## SrInSnH (P3m1, #156)
MACE-MPA-0 (machine-learned potential) results
C$_{44}$: 27.34 GPa
ν$_{VRH}$: 0.257
longitudinal acoustic velocity (polycrystalline average): 3.467 km s⁻¹
isotropic aggregate V$_{S}$: 1.982 km s⁻¹
θ$_{D}$ from elastic constants: 226.6 K

## silver indium telluride (I-42d, #122), -1.6% equibiaxial strain in (100)
r2SCAN meta-GGA results
calculated energy gap: 0.55 eV
experiment: unstrained AgInTe2 (chalcopyrite, I-42d): band gap 0.96 eV